Computed values

LAK predicts that BAl4PSb2As2 (Pm) (remark: doubtful: it includes the strain energy of another functional's geometry) has a formation energy of -0.20 eV per atom.
DD-r²SCANH gives Au at the Sn position (Au_Sn) in rutile tin(IV) oxide (1 out of 8) (remark: doubtful: the run may have ended in a false, metastable or unconverged electronic or spin state) a calculated widest gap near the Fermi level of 1.509 eV, a calculated gap between filled and empty levels of 0.000 eV, a net spin moment of the cell of 0.000 μB and a largest spin moment on one atom of 0.000 μB. As measured, undoped SnO2 (rutile, P42/mnm) has a band gap of 3.5 eV.
r²SCAN+SOC predicts that Sb at the Rh position (Sb_Rh) in L12 TaRh3 (Pm-3m) (1 out of 24) has a substitution energy of 0.66 eV.
r²SCAN predicts that a neutral missing Mg atom (Va_Mg) (4-fold site) in rhombohedral Mg1 O4 V2 (R3m) (supercell of 28 atoms) has a density of states within about 0.4 eV of the Fermi level of 0.359 states/eV per atom, a spin polarisation near the Fermi level of 99.88 %, a net spin moment of the cell of 14 μB and a largest spin moment on one atom of 1.857 μB.
PBEsol gives the (001) surface of MnAu5Cu6 (Immm) (11.8 Å film) a work function of 4.86 eV.
LDA predicts that a neutral missing H atom (v_H) in cubic Cs4 F3 H1 (Pm-3m) (vs. pure elements, 32 atoms/cell) (remark: doubtful: it includes the strain energy of another functional's geometry) has a formation energy of 0.77 eV.
r²SCAN predicts that tetragonal Al5 Cu1 Mo1 W1 (P4/mmm) has a lattice constant a of 3.754 Å and a lattice constant c of 8.217 Å.
MS-PBEl gives tetragonal Pt1 Rh1 W1(100) (I4mm) (d_slab = 5.5 Å) a density of states within about 0.2 eV of the Fermi level of 1.155 states/eV per atom.
r²SCAN predicts that hexagonal Fe1 Mn1 Si1(10-10) (P-62m) (d_slab = 10.9 Å) has a density of states within about 0.2 eV of the Fermi level of 0.542 states/eV per atom, a spin polarisation near the Fermi level of -40.56 % and a largest spin moment on one atom of 3.694 μB.
B3LYP gives Cl substituting for F (site 3 of 4) in NaVF4 (P21/c) (1 in 32) (remark: doubtful) a calculated widest gap near the Fermi level of 3.209 eV.
r²SCAN gives tetragonal Ge3 Pt12 Si1 (P-42m) a density of 17.72 g/cm³, a mean distance to the nearest neighbour of 2.532 Å, a lattice constant a of 5.519 Å, a lattice constant c of 7.958 Å, a mean distance from Ge to its 12 nearest neighbours of 2.799 Å and a mean distance from Si to its 12 nearest neighbours of 2.772 Å.
r²SCAN predicts that a neutral missing Zn atom (v_Zn) (8-fold site) in tetragonal Al1 Ca2 Ga4 Zn3 (P-4m2) (supercell of 30 atoms) has a mean outward shift of the defect site's first shell of neighbours of -0.060 Å and a largest shift of a host atom of 0.126 Å.